Computed values

| crystal | symmetry | system | functional | result |
|---|---|---|---|---|
| CN3Th4 | R-3m, #166 | (01-18)-oriented surface, slab: large | the study of adsorption in BEEF-vdW (on RPBE's structures) | BEEF-vdW ensemble uncertainty in the H adsorption energy 0.16 eV; BEEF-vdW ensemble uncertainty in the N adsorption energy 0.17 eV; spread of the difference between the H* and N* binding energies across the BEEF-vdW ensemble 0.14 eV |
| AuCuSi2Ti2 | Immm, #71 | (112)-oriented surface | the study of adsorption in BEEF-vdW (on RPBE's structures) | BEEF-vdW ensemble uncertainty in the H adsorption energy 0.06 eV |
| Ti4CuO2 | Cmcm | (130) surface | the study of adsorption in BEEF-vdW (on RPBE's structures) | BEEF-vdW ensemble uncertainty in the H adsorption energy 0.10 eV |
| Au4Nb7Pd4Pt12 | C2/m, #12 | (001)-oriented surface | the study of adsorption in BEEF-vdW (on RPBE's structures) | BEEF-vdW ensemble uncertainty in the H adsorption energy 0.11 eV |
| Hf3N4Sc | Pm-3m, #221 | (100)-oriented surface, slab: large | the study of adsorption in BEEF-vdW (on RPBE's structures) | BEEF-vdW ensemble uncertainty in the H adsorption energy 0.21 eV |
| BeGe2Pt4Si | P21, #4 | (100)-oriented surface, slab: large | the study of adsorption in BEEF-vdW (on RPBE's structures) | BEEF-vdW ensemble uncertainty in the H adsorption energy 0.06 eV; BEEF-vdW uncertainty in the adsorption energy of CO 0.13 eV; BEEF-vdW ensemble uncertainty in the adsorption energy difference between H and CO 0.12 eV |
| Cu7Ni5 | Cmmm, #65 | (201)-oriented surface | the study of adsorption in BEEF-vdW (on RPBE's structures) | BEEF-vdW ensemble uncertainty in the H adsorption energy 0.08 eV; BEEF-vdW ensemble uncertainty in the S adsorption energy 0.19 eV; spread of the difference between the H* and S* binding energies across the BEEF-vdW ensemble 0.14 eV |
| Ti3TaSi4 | Pm | (210) surface, slab: large | the study of adsorption in BEEF-vdW (on RPBE's structures) | BEEF-vdW ensemble uncertainty in the H adsorption energy 0.06 eV |
| Ge5Ir6K3Si | Imm2, #44 | (001)-oriented surface, slab: large | the study of adsorption in BEEF-vdW (on RPBE's structures) | BEEF-vdW ensemble uncertainty in the H adsorption energy 0.11 eV; BEEF-vdW uncertainty in the adsorption energy of CO 0.17 eV; BEEF-vdW ensemble uncertainty in the adsorption energy difference between H and CO 0.18 eV |
| Nb14O17 | Cmmm, #65 | (010)-oriented surface, slab: large | the study of adsorption in BEEF-vdW (on RPBE's structures) | BEEF-vdW ensemble uncertainty in the H adsorption energy 0.18 eV |
| N8Ti7W | Fm-3m, #225 | (100)-oriented surface | the study of adsorption in BEEF-vdW (on RPBE's structures) | BEEF-vdW ensemble uncertainty in the H adsorption energy 0.20 eV; BEEF-vdW ensemble uncertainty in the N adsorption energy 0.37 eV; spread of the difference between the H* and N* binding energies across the BEEF-vdW ensemble 0.21 eV |
| Hf3S | Cmcm, #63 | (010)-oriented surface | the study of adsorption in BEEF-vdW (on RPBE's structures) | BEEF-vdW ensemble uncertainty in the H adsorption energy 0.08 eV |
| Cu3AuZn2 | C2/m | (100) surface, slab: large | the study of adsorption in BEEF-vdW (on RPBE's structures) | BEEF-vdW ensemble uncertainty in the H adsorption energy 0.08 eV; BEEF-vdW uncertainty in the adsorption energy of CO 0.11 eV; BEEF-vdW ensemble uncertainty in the adsorption energy difference between H and CO 0.06 eV |
| Ti4Al2C3 | P-3m1 | (0001) surface, slab: large | the study of adsorption in BEEF-vdW (on RPBE's structures) | BEEF-vdW ensemble uncertainty in the H adsorption energy 0.13 eV; BEEF-vdW ensemble uncertainty in the N adsorption energy 0.44 eV; spread of the difference between the H* and N* binding energies across the BEEF-vdW ensemble 0.34 eV |
| AsCu3Te4 | P63mc, #186 | (11-20)-oriented surface, slab: large | the study of adsorption in BEEF-vdW (on RPBE's structures) | BEEF-vdW ensemble uncertainty in the H adsorption energy 0.28 eV; BEEF-vdW uncertainty in the adsorption energy of CO 0.12 eV; BEEF-vdW ensemble uncertainty in the adsorption energy difference between H and CO 0.21 eV |
| Cu3Zn2Al | P-3m1 | (10-12) surface, slab: large | the study of adsorption in BEEF-vdW (on RPBE's structures) | BEEF-vdW ensemble uncertainty in the H adsorption energy 0.08 eV; BEEF-vdW uncertainty in the adsorption energy of CO 0.10 eV; BEEF-vdW ensemble uncertainty in the adsorption energy difference between H and CO 0.08 eV |
| CaCu9In2 | P4/mbm, #127 | (001)-oriented surface | the study of adsorption in BEEF-vdW (on RPBE's structures) | BEEF-vdW ensemble uncertainty in the H adsorption energy 0.11 eV |
| rock-salt NTh | - | (100)-oriented surface, slab: large | the study of adsorption in BEEF-vdW (on RPBE's structures) | BEEF-vdW ensemble uncertainty in the H adsorption energy 0.16 eV |
| D03 Fe3Si | - | (110)-oriented surface, slab: large | the study of adsorption in BEEF-vdW (on RPBE's structures) | BEEF-vdW ensemble uncertainty in the H adsorption energy 0.09 eV; BEEF-vdW ensemble uncertainty in the N adsorption energy 0.33 eV; spread of the difference between the H* and N* binding energies across the BEEF-vdW ensemble 0.27 eV |
| D024 Pt3Ti | - | (0001)-oriented surface, slab: large | the study of adsorption in BEEF-vdW (on RPBE's structures) | BEEF-vdW ensemble uncertainty in the H adsorption energy 0.12 eV; BEEF-vdW uncertainty in the adsorption energy of CO 0.27 eV; BEEF-vdW ensemble uncertainty in the adsorption energy difference between H and CO 0.17 eV |
| TiAl2Ge | I4/mmm | (112) surface, slab: large | the study of adsorption in BEEF-vdW (on RPBE's structures) | BEEF-vdW ensemble uncertainty in the H adsorption energy 0.09 eV; BEEF-vdW ensemble uncertainty in the N adsorption energy 0.37 eV; spread of the difference between the H* and N* binding energies across the BEEF-vdW ensemble 0.31 eV |
| CaCo2P2 | I4/mmm | (001) surface | the study of adsorption in BEEF-vdW (on RPBE's structures) | BEEF-vdW ensemble uncertainty in the H adsorption energy 0.16 eV; BEEF-vdW ensemble uncertainty in the N adsorption energy 0.20 eV; spread of the difference between the H* and N* binding energies across the BEEF-vdW ensemble 0.11 eV |
| Fe2Ge | P-3m1 | (0001) surface, slab: large | the study of adsorption in BEEF-vdW (on RPBE's structures) | BEEF-vdW ensemble uncertainty in the H adsorption energy 0.08 eV; BEEF-vdW ensemble uncertainty in the Cl adsorption energy 0.14 eV; spread of the difference between the H* and Cl* binding energies across the BEEF-vdW ensemble 0.13 eV |
| MnP-type GePt | Pnma, #62 | (011)-oriented surface, slab: large | the study of adsorption in BEEF-vdW (on RPBE's structures) | BEEF-vdW ensemble uncertainty in the H adsorption energy 0.06 eV; BEEF-vdW uncertainty in the adsorption energy of CO 0.15 eV; BEEF-vdW ensemble uncertainty in the adsorption energy difference between H and CO 0.13 eV |